| Compound | Symmetry | Functional | Result |
|---|---|---|---|
| hafnium vanadium oxide HfVO₄ | C2/m | DFT-r2SCAN | crystallographic density D_x 6.27 g/cc; energy above the convex hull of competing phases 59 meV/atom; cohesive energy per atom 6.89 eV atom⁻¹ |
| Y3Se2S2 | C2/m | DFT-r2SCAN | heat of formation -2.29 eV atom⁻¹ |